formula, space group, theory, remark, result
WCaSr2O6, "P21/c, no. 14", PBE+D3, -, heat of formation -2.90 eV per atom
W5B21, "P63/m, no. 176", vdW-DF3-opt2, "in the model cell's axes, which needn't be the real crystal's", C11 613 GPa; C12 113 GPa; C13 151 GPa; C33 534 GPa; C44 260 GPa; C66 250 GPa